amorphous InGaZnO4, O atom (neighbours Ga at 2.05 Å (which has 6 O), Zn at 2.05 Å (5 O), Ga at 2.09 Å (4 O), In at 2.15 Å (5 O); 2.85 Å from the defect) at an O vacancy (charge 0; the missing O was bonded to 2 Ga and 1 Zn; nearest metals Ga at 1.6 Å, Zn at 1.6 Å, Ga at 1.7 Å, Zn at 3.1 Å and In at 3.3 Å) / r2SCAN (remark: not checked against measurements; a learned potential made the glass; with the core hole its sign may differ) / O 1s XPS binding energy shift (initial-state approximation) referenced to the mean of all O sites in the defect-free film 0.18 eV / initial-state O 1s core-level shift (CLS) from the same atom's binding energy in the pristine structure 0.79 eV